{"compound": "a-HfO2/ML-WSe2", "system": "Hf atom (bonded to 5 O at 2.00 to 2.08 Å and 1 H at 2.20 Å; bonded to the added H; 3.4 Å into the amorphous HfO2 from the interface) at an O vacancy with added H (charge +1; 1.9 Å into the amorphous HfO2 from the interface) in a stack", "method": "HSE06 ΔSCF on HSE06+D3(BJ) geometries", "remark": "atoms' shifts narrowly missed their lab check; one small model of the interface; the frozen core made Hf's shifts 21% too large in test molecules", "Hf 4f core-level shift with respect to the mean binding energy in the interior of a-HfO2 without the defect [eV]": 0.15}
{"compound": "alpha-aluminum oxide", "system": "F substitutional on O next to a Hf substitutional on Al, charge 0, atom: Hf with 5 O at 2.05 to 2.13 Å, 1 F at 2.17 Å and 1 Al at 2.62 Å, part of the defect", "method": "r2SCAN ΔSCF", "remark": "such values missed their lab check, which had only other elements; the frozen core may make Hf's shifts 10 to 20% too large", "ΔE_B(Hf 4f) relative to Hf_Al (q = +1) [eV]": -2.55, "Hf 4f initial-state CLS vs. Hf_Al (q = +1) [eV]": -2.08, "final-state contribution to the Hf 4f core-level shift relative to Hf on the Al site in charge state +1 [eV]": -0.47}
{"compound": "HfO2/nitrided SiO2 on Si(001)", "system": "Hf atom (bonded to 7 O at 2.01 to 2.71 Å and 1 N at 2.25 Å; at the SiO2/HfO2 interface nearest the channel's upper face) in a stack", "method": "PBEsol ΔSCF on HSE06 geometries", "remark": "atoms' shifts narrowly missed their lab check; one small model of the interface; a final state kept from drawing electrons into an empty level; the frozen core made Hf's shifts 21% too large in test molecules", "ΔBE(Hf 4f) vs. the amorphous HfO2 interior mean [eV]": 0.49, "Hf 4f binding-energy shift in the initial-state approximation, referenced to the mean line inside the amorphous HfO2 layer [eV]": 0.50, "ΔBE(Hf 4f) from final-state screening (vs. a-HfO2 interior average) [eV]": -0.01}
{"compound": "orthorhombic-phase (100) Hf0.5Zr0.5O2 on top of a-SiO2", "system": "Hf atom (bonded to 5 O at 1.97 to 2.09 Å; 3.8 Å from the defect's centre; 1.5 Å into the orthorhombic Hf0.5Zr0.5O2 from the interface) at an O vacancy with added N (charge +5; 1.0 Å into the amorphous SiO2 from the interface) in a stack", "method": "HSE06 ΔSCF", "remark": "atoms' shifts narrowly missed their lab check; one small model of the interface; the alloy is an ordered stand-in; includes a wider rearrangement of the stack; atoms move off their sites; the passivant doesn't stay bonded at the defect; the frozen core made Hf's shifts 21% too large in test molecules", "XPS binding-energy shift of Hf 4f from the same atom's defect-free value [eV]": 1.17}
{"compound": "monoclinic HfO2(010) film contacted on both sides by Pt(111)", "system": "Hf atom (bonded to 4 O at 1.97 to 2.08 Å, 1 Pt at 2.67 Å and 1 N at 2.74 Å; bonded to the added N; 2.5 Å into the monoclinic HfO2(010) from the electrode's outer plane) at interstitial N (1.2 Å outside the electrode's outer plane) in a stack", "method": "LAK ΔSCF on r2SCAN geometries", "remark": "atoms' shifts narrowly missed their lab check; one small model of the interface; the frozen core made Hf's shifts 21% too large in test molecules", "XPS binding-energy shift of Hf 4f from the same atom's defect-free value [eV]": 0.33}
{"compound": "HfO2 on SiO2 (both amorphous)", "system": "Hf atom (bonded to 7 O at 1.96 to 2.40 Å; bonded to the added O; 0.1 Å into the amorphous SiO2 from the interface) at interstitial O (charge -2; 1.4 Å into the amorphous SiO2 from the interface) in a stack", "method": "HSE06 ΔSCF", "remark": "atoms' shifts narrowly missed their lab check; one small model of the interface; includes a wider rearrangement of the stack; the frozen core made Hf's shifts 21% too large in test molecules; includes this model's interface dipole", "Hf 4f core-level shift with respect to the mean binding energy in the interior of a-HfO2 without the defect [eV]": 0.11}
{"compound": "monoclinic HfO2(001) slab contacted on both sides by TiN(111)", "system": "Hf atom (bonded to 6 O at 2.05 to 2.23 Å and 1 N at 2.17 Å; bonded to the added N; 2.7 Å into the monoclinic HfO2(001) from the electrode's outer plane) at interstitial N (1.4 Å outside the electrode's outer plane) in a stack", "method": "LAK ΔSCF on r2SCAN geometries", "remark": "atoms' shifts narrowly missed their lab check; one small model of the interface; without the defect, a final state screened by an electron from the metal, up to 1 eV under the poorly screened one; a final state screened by an electron from the metal, up to 1 eV under the poorly screened one; the frozen core made Hf's shifts 21% too large in test molecules", "XPS binding-energy shift of Hf 4f from the same atom's defect-free value [eV]": 0.38}
{"compound": "a-HfO2/ML-WS2", "system": "Hf atom (bonded to 7 O at 2.01 to 2.39 Å; 2.9 Å from the defect's centre; 2.5 Å into the amorphous HfO2 from the interface) at interstitial H (charge +1; 0.5 Å into the amorphous HfO2 from the interface) in a stack", "method": "r2SCAN ΔSCF on HSE06+D3(BJ) geometries", "remark": "atoms' shifts narrowly missed their lab check; one small model of the interface; the frozen core made Hf's shifts 21% too large in test molecules", "XPS binding-energy shift of Hf 4f from the same atom's defect-free value [eV]": 0.62}
{"compound": "monoclinic hafnia", "space_group": "P21/c", "system": "Hf vacancy next to interstitial Li, charge -1, atom: Hf with 6 O at 2.04 to 2.21 Å, 3.7 Å from the defect", "method": "r2SCAN ΔSCF", "remark": "such values missed their lab check, which had only other elements; the frozen core may make Hf's shifts 10 to 20% too large", "E_B(Hf 4f) − E_B(Hf 4f, perfect crystal) [eV]": -0.08, "initial-state Hf 4f binding-energy shift with respect to the pristine crystal [eV]": -0.09, "final-state relaxation contribution to the Hf 4f BE shift from the perfect-lattice value [eV]": 0.01}
{"compound": "HfO2-on-silicon system with (001) substrate orientation", "system": "Hf atom (bonded to 5 O at 1.96 to 2.15 Å; 3.7 Å from the defect's centre; 2.3 Å into the amorphous HfO2 from the interface) at a Si vacancy (charge 0; 0.4 Å into the Si from the interface) in a stack", "method": "r2SCAN ΔSCF on HSE06 geometries", "remark": "atoms' shifts narrowly missed their lab check; one small model of the interface; the frozen core made Hf's shifts 21% too large in test molecules", "Hf 4f core-level shift with respect to the mean binding energy in the interior of a-HfO2 without the defect [eV]": 0.13}
{"compound": "HfO2 on InGa3Zn2O8 (both amorphous)", "system": "Hf atom (bonded to 6 O at 2.00 to 2.25 Å; 2.6 Å from the defect's centre; 0.1 Å into the amorphous HfO2 from the interface) at an O vacancy (charge +2; 2.0 Å into the amorphous HfO2 from the interface) in a stack", "method": "HSE06 ΔSCF", "remark": "atoms' shifts narrowly missed their lab check; one small model of the interface; the frozen core made Hf's shifts 21% too large in test molecules", "XPS binding-energy shift of Hf 4f from the same atom's defect-free value [eV]": 0.80}
{"compound": "HfO2 on In3GaZn2O8 (both amorphous)", "system": "Hf atom (bonded to 6 O at 1.94 to 2.68 Å; 3.2 Å from the defect's centre; 4.7 Å into the amorphous HfO2 from the interface) at an O vacancy (charge 0; 5.5 Å into the amorphous HfO2 from the interface) in a stack", "method": "HSE06 ΔSCF", "remark": "atoms' shifts narrowly missed their lab check; one small model of the interface; the frozen core made Hf's shifts 21% too large in test molecules", "XPS binding-energy shift of Hf 4f from the same atom's defect-free value [eV]": -0.31}
{"compound": "HfO2 on In2O3 (both amorphous)", "system": "Hf atom (bonded to 6 O at 1.96 to 2.33 Å; 2.3 Å from the defect's centre; 0.6 Å into the amorphous HfO2 from the interface) at an O vacancy (charge 0; 1.3 Å into the amorphous In2O3 from the interface) in a stack", "method": "HSE06 ΔSCF", "remark": "atoms' shifts narrowly missed their lab check; one small model of the interface; the frozen core made Hf's shifts 21% too large in test molecules", "Hf 4f core-level shift with respect to the mean binding energy in the interior of a-HfO2 without the defect [eV]": -0.45}
{"compound": "ordered Hf0.5Zr0.5O2", "space_group": "Pc", "system": "F substitutional on O next to an Y substitutional on Zr, polar orthorhombic phase, Hf and Zr in alternate (001) planes, charge 0, on the O site with 2 Zr at 2.04 to 2.16 Å and 1 Hf at 2.13 Å, atom: Hf with 6 O at 2.03 to 2.25 Å and 1 F at 2.17 Å, 2.2 Å from the defect", "method": "PBEsol ΔSCF on r2SCAN geometries", "remark": "such values missed their lab check, which had only other elements; the frozen core may make Hf's shifts 10 to 20% too large", "E_B(Hf 4f) − E_B(Hf 4f, perfect crystal) [eV]": 0.17}